Calculated properties

Q: What does RPBE on rescaled rev-vdW-DF2 geometries give for a single Pd-for-Si substitution 2.3 Å deep in the Mo/Si-terminated (110) slab of tetragonal MoSi2 (remark: the same calculation in rev-vdW-DF2 missed its lab check on pure metals)?
A: The reaction energy ΔE for host + Pd(s) → Pd-substituted host + Si(s) is 2.09 eV and the segregation energy relative to the equivalent site 4.5 Å below the surface (negative if this site is favored) is -0.19 eV.